First-principles data

formula  case  functional  remark  onset of the O K-edge absorption (where the cross-section reaches 0.25 Mb) [eV]  centroid of the O K-edge absorption (over 528 to 548 eV) [eV]  peak energy of the O K-edge absorption (1st of 3 peaks) [eV]  peak energy of the O K-edge absorption (2nd of 3 peaks) [eV]  peak energy of the O K-edge absorption (3rd of 3 peaks) [eV]
amorphous Ga-Zn oxide (Ga:Zn = 1:2)  O atom (neighbours Ga at 1.87 Å (which has 4 O), Zn at 1.90 Å (4 O), Zn at 2.03 Å (4 O); 3.64 Å from the defect) at an O vacancy (charge 0; the missing O was bonded to 1 Ga and 2 Zn; nearest metals Zn at 1.3 Å, Ga at 1.6 Å, Zn at 2.2 Å, Zn at 3.4 Å and Ga at 3.4 Å), 1 eV broadening, energy scale calibrated to ZnO's measured peak  r2SCAN with half a core hole  such values missed their lab check; a learned potential made the glass  532.02  538.75  534.4  537.0  540.9